Simulation summary

| crystal | symmetry | case | functional | calculated energy gap [eV] | observed |
|---|---|---|---|---|---|
| Sc4PtNi2Al | R-3m | -0.5% biaxial strain in the (0001) plane | HSE06 hybrid DFT | 0.00 | - |
| Cd₂Hg₂S₃Se | Pm | - | PBEsol0 | 1.43 | - |
| Hf₃SSe₃Te₂ | Cm | -2.25% uniaxial strain along [010], other dimensions held | rev-vdW-DF2 | 0.00 | - |
| Mo2ReS4Se2 | P3m1 | - | HSE06+D3(BJ) | 0.00 | - |
| SbH₃ | Ama2 | - | HSE06+D3(BJ) | 2.98 | - |
| Ta₂Co | I4/mcm | +3% uniaxial strain along [110], other dimensions held | mTASK | 0.00 | unstrained Ta2Co (C16, I4/mcm): band gap 0 eV (a metal, no gap) |
| Re₃Fe₂Co₃ | Pm | - | HSE06 hybrid DFT | 0.00 | - |
| Pb5HgSe6 | C2/m | -1.5% biaxial strain in the (001) plane | r2SCAN meta-GGA | 0.32 | - |
| Li₅PTe | P4/mmm | - | HSE06 hybrid DFT | 1.75 | - |
| C₂H₆Mg | P2₁/c | - | rVV10 | 2.51 | - |
| BaSrYVO₆ | I-4 | on the lattice of BaSrYTaO6 | r2SCAN meta-GGA | 1.73 | - |
| TeO₂ | C2/c | +4.5% shear strain between [100] and [010] | HSE06+D3 | 3.85 | unstrained TeO2 (amorphous): optical gap 3.79 eV (UV optical absorption) |
| Nb₂Ni | P4/nmm | - | HSE06 hybrid DFT | 0.00 | - |
| Ti₇Te | Fm-3m | at 6 GPa | HSE06 hybrid DFT | 0.00 | - |
| CaLaN | P4/nmm | on the lattice of BaLaN | HSE06 hybrid DFT | 0.00 | - |
| La₄ZnAg₂Ga | R3m | R3m order with 75% unlike pairs | DFT (PBEsol) | 0.00 | - |